Within DFT-HSE06, Pt2Te2Se3S5 (P1) (remark: doubtful: it includes the strain energy of another functional's geometry) is found to have an energy of mixing from PtTeSe4 and PtTeS4 in the C2/m structure of -0.135 meV/atom.